Calculated properties

Q: What does RPBE on rescaled r2SCAN geometries give for Cl trapped at a vacancy in Ag (Fm-3m) (remark: not checked against measurements)?
A: The log10 of the vacancies per host atom needed to trap half of the Cl (100 °C) is -32.7, the log10 of the vacancies per host atom needed to trap half of the Cl (400 °C) is -18.5 and the log10 of the vacancies per host atom needed to trap half of the Cl (800 °C) is -12.0.